Simulation summary

Compound	Symmetry	Case	Method	Remark	Work function [eV]
(100) PdCa₂H₄ surface	I4/mmm, #139	thickness t = 5.3 Å	HSE	doubtful	3.44